Calculated properties

[rev-vdW-DF2] a parallel bilayer of WS2 sliding from AbA BcB to AbA CaC stacking, under a vertical pressure of 4 GPa, sites lettered from the bottom, anions in capitals (remark: not checked against measurements; this method probably binds layers somewhat too strongly): sliding barrier = 38.14 meV per unit cell, sliding barrier per area = 4.382 meV/Å²
[r2SCAN+rVV10] bilayer of H-MoSeTe (Se-Mo-Te from the bottom) sliding from AbA BcB to AbA CaC stacking, sites labeled bottom to top, uppercase for anions and lowercase for cations (remark: not checked against measurements): sliding barrier (out of AbA CaC stacking) = 12.95 meV per unit cell, peak interlayer shear stress (out of AbA BcB stacking) = 490 MPa
[rev-vdW-DF2] a bilayer of MoSSe (Se-Mo-S from the bottom) on MoSSe (S-Mo-Se from the bottom) sliding from AbA BcB to AbA CaC stacking, under a vertical pressure of 4 GPa, sites lettered from the bottom, anions in capitals (remark: not checked against measurements; sensitive to the choice of valence shells): sliding barrier = 39.47 meV per unit cell, sliding barrier per area = 4.375 meV/Å², peak interlayer shear stress = 1180 MPa